Formula & System & Functional & Remark & Result \\
\hline
HfO$_2$:B (Pca2₁, 12.5% cation-site substitution, 3.12% of O sites vacant for charge balance) & cell and ions relaxed to zero stress, single Hf$_{28}$B$_4$O$_{62}$ SQS cell & r2SCAN+rVV10 & not checked against measurements & a-axis length 5.213 Å; unit-cell dimension along the b axis 5.075 Å; lattice constant c 4.991 Å \\
clean TiSi$_2$(001) with the C54 structure & HfCl4 adsorbed, 1.57 nm² supercell & rev-vdW-DF2//r2SCAN+rVV10 & not checked against measurements; the slab has a lower form & energy change on adsorption of the intact molecule (negative if bound) -3.29 eV \\